Simulation summary

Formula & Space group & System & Theory & Magnetic moment [μB per atom] & observed \\
\hline
L12 Ni3Mn & Pm-3m & - & AM05 & 1.13 & saturation moment per atom = 1.02 μB (Cu3Au type (L1_2)) \\
orthorhombic Ag$_2$NiGeO$_4$ & Pmm2 & biaxial ε$_∥$ = -2%, (001) plane & vdW-DF2 & 0.12 & - \\
rhombohedral chromia & R$\bar{3}$c & biaxial ε$_∥$ = +0.5%, (0001) plane & PBEsol+U & 0.00 & - \\
rhombohedral Ru$_3$Fe$_3$S$_8$ & R$\bar{3}$m & - & r²SCAN+rVV10 & 0.51 & - \\